crystal  space group  case  functional  remark  result  measured
tetragonal Zr8Pt2AgAu  I4/mmm  -  LDA  -  electronic DOS in a window of about ±0.4 eV centered on the Fermi energy 0.672 states/eV per atom  -
cubic ZrRuSb  F-43m  -  GGA-PBEsol  -  electronic DOS in a window of about ±0.4 eV centered on the Fermi energy 1.100 states/eV per atom; highest Gamma-point phonon wavenumber of the calculated cell 211.8 cm^-1  -
tetragonal Pt4Al  I4/m  -  HSE  -  electronic DOS in a window of about ±0.4 eV centered on the Fermi energy 0.686 states/eV per atom; highest Gamma-point phonon wavenumber of the calculated cell 227.3 cm^-1  -
cubic La4SeO3  Pm-3m  -  GGA-PBEsol  -  electronic DOS in a window of about ±0.4 eV centered on the Fermi energy 0.516 states/eV per atom; Voigt–Reuss–Hill shear modulus 58.09 GPa; Young's modulus (Voigt–Reuss–Hill average) 148.0 GPa; highest Gamma-point phonon wavenumber of the calculated cell 317.2 cm^-1; energy of mixing ΔE_mix (reference states: LaSe and LaO, both in space group Fm-3m) 354.4 meV/atom; Poisson's ratio (Voigt–Reuss–Hill average) 0.274  -
tetragonal Ba2CrNbS4O2  I4/mmm  -  rev-vdW-DF2  not the ground state  electronic DOS in a window of about ±0.4 eV centered on the Fermi energy 0.199 states/eV per atom; near-EF spin polarization 70.06 %; largest on-site spin moment 2.663 μB  -
monoclinic Ti2Pd3  C2/m  -  GGA-PBEsol  -  electronic DOS in a window of about ±0.4 eV centered on the Fermi energy 0.970 states/eV per atom; highest Gamma-point phonon wavenumber of the calculated cell 255.2 cm^-1  -
Zr4LiAg  P4/mmm  -  LDA  -  electronic DOS in a window of about ±0.4 eV centered on the Fermi energy 0.896 states/eV per atom  -
monoclinic Zr6Al2GaC3  C2/m  -  r²SCAN  -  electronic DOS in a window of about ±0.4 eV centered on the Fermi energy 0.352 states/eV per atom; highest Gamma-point phonon wavenumber of the calculated cell 582.0 cm^-1; energy of mixing ΔE_mix (reference states: Zr2GaC and Zr2AlC, both in space group R-3m) 4.683 meV/atom  -
monoclinic Zr4AuIn  P2/m  -  optB88-vdW  -  electronic DOS in a window of about ±0.4 eV centered on the Fermi energy 0.966 states/eV per atom  -
In4Co4BiSb3  P-43m  -1% uniaxial strain along [110]  r2SCAN+SOC  -  electronic DOS in a window of about ±0.4 eV centered on the Fermi energy 0.739 states/eV per atom; strain energy per atom 0.560 meV/atom; applied uniaxial stress (σ > 0 for tension) -0.932 GPa  -
orthorhombic Ti2NbIn  Cmmm  -  r2SCAN+D3(BJ)  -  electronic DOS in a window of about ±0.4 eV centered on the Fermi energy 1.003 states/eV per atom  -
triclinic TiNi2Al9  P-1  -  optB86b-vdW  -  electronic DOS in a window of about ±0.4 eV centered on the Fermi energy 0.473 states/eV per atom  -
hexagonal SrAg4Hg  P-6m2  -  r²SCAN  -  electronic DOS in a window of about ±0.4 eV centered on the Fermi energy 0.355 states/eV per atom; highest Gamma-point phonon wavenumber of the calculated cell 188.4 cm^-1  -
CsCoS2  Immm  -  GGA-PBEsol  -  electronic DOS in a window of about ±0.4 eV centered on the Fermi energy 0.777 states/eV per atom; near-EF spin polarization -11.49 %; largest on-site spin moment 0.455 μB  -
trigonal Pd9Mg2Zn  P-3m1  -  r²SCAN  -  electronic DOS in a window of about ±0.4 eV centered on the Fermi energy 0.799 states/eV per atom; highest Gamma-point phonon wavenumber of the calculated cell 259.1 cm^-1; energy of mixing ΔE_mix (reference states: Pd3Zn and Pd3Mg, both in space group Pm-3m) 1.991 meV/atom  -
rhombohedral Cu3Sn2Pb  R32  in the unit cell of Ir3Sn2Pb  N12  doubtful  electronic DOS in a window of about ±0.4 eV centered on the Fermi energy 0.345 states/eV per atom  -
monoclinic Pd3AlGa2O6  C2/m  -  vdW-DF-cx  -  electronic DOS in a window of about ±0.4 eV centered on the Fermi energy 0.178 states/eV per atom  -
MoNb2N3  P63/mmc  -  SCAN  -  electronic DOS in a window of about ±0.4 eV centered on the Fermi energy 0.355 states/eV per atom  -
tetragonal Pt4Ni6LiAu  I4/mmm  in the unit cell of Pt4Pd6LiAu  r²SCAN  -  electronic DOS in a window of about ±0.4 eV centered on the Fermi energy 1.021 states/eV per atom; near-EF spin polarization -66.56 %; largest on-site spin moment 1.001 μB  -
orthorhombic ordered Ba0.5Sr0.5Mg2InGa  Amm2  -  MS0  -  electronic DOS in a window of about ±0.4 eV centered on the Fermi energy 0.496 states/eV per atom  -
Be3RuTi4  Im-3m  -  WC  -  electronic DOS in a window of about ±0.4 eV centered on the Fermi energy 0.512 states/eV per atom  -
tetragonal ZnZrRh  P4/nmm  -  HSE  -  electronic DOS in a window of about ±0.4 eV centered on the Fermi energy 0.447 states/eV per atom  -
Mo3TeS8  R-3m  -  rVV10  -  electronic DOS in a window of about ±0.4 eV centered on the Fermi energy 0.613 states/eV per atom; near-EF spin polarization 14.24 %; highest Gamma-point phonon wavenumber of the calculated cell 330.9 cm^-1; largest on-site spin moment 0.601 μB  -
A15 Fe  -  -  MS-B86bl  -  electronic DOS in a window of about ±0.4 eV centered on the Fermi energy 0.866 states/eV per atom; near-EF spin polarization -32.49 %; largest on-site spin moment 2.607 μB  Fe (γ (fcc), Fm-3m): ordered moment 0.7 μB (for Fe, approximate, metastable γ-Fe at low temperature)
orthorhombic Hf2MoTl  Cmmm  -  GGA-PBEsol  -  electronic DOS in a window of about ±0.4 eV centered on the Fermi energy 0.581 states/eV per atom; highest Gamma-point phonon wavenumber of the calculated cell 206.7 cm^-1  -
orthorhombic Ag8CuNi  Cmmm  -  GGA-PBEsol  -  electronic DOS in a window of about ±0.4 eV centered on the Fermi energy 0.374 states/eV per atom; Voigt–Reuss–Hill shear modulus 40.31 GPa; Young's modulus (Voigt–Reuss–Hill average) 109.6 GPa; highest Gamma-point phonon wavenumber of the calculated cell 210.9 cm^-1; energy of mixing ΔE_mix (reference states: Ag4Cu and Ag4Ni, both in space group I4/mmm) -4.396 meV/atom; Poisson's ratio (Voigt–Reuss–Hill average) 0.359  -
monoclinic SnPt2S2Te2Se2  Cm  -  HSE06+D3(BJ)  doubtful: it relaxed to a cell whose proportions differ from the given one's by over 8%  electronic DOS in a window of about ±0.4 eV centered on the Fermi energy 0.145 states/eV per atom; energy of mixing ΔE_mix (reference states: SnPt2S2Se4 and SnPt2S2Te4, both in space group C2/m) 13.47 meV/atom  -
zinc-blende GaBi  F-43m  -  mBEEF  -  electronic DOS in a window of about ±0.4 eV centered on the Fermi energy 0.116 states/eV per atom  -
orthorhombic HfTaPt4  Cmmm  -  WC  -  electronic DOS in a window of about ±0.4 eV centered on the Fermi energy 0.403 states/eV per atom  -
orthorhombic Sc3Hf  Immm  -  r²SCAN  -  electronic DOS in a window of about ±0.4 eV centered on the Fermi energy 1.504 states/eV per atom; highest Gamma-point phonon wavenumber of the calculated cell 210.0 cm^-1  -
La4Ga2Si3Ge3  C2  -  HSE  -  electronic DOS in a window of about ±0.4 eV centered on the Fermi energy 0.323 states/eV per atom; energy of mixing ΔE_mix (reference states: La2GaSi3 and La2GaGe3, both in space group Imm2) 2.076 meV/atom  -
orthorhombic TiV2Mn  Immm  -  AM05  -  electronic DOS in a window of about ±0.4 eV centered on the Fermi energy 1.048 states/eV per atom  -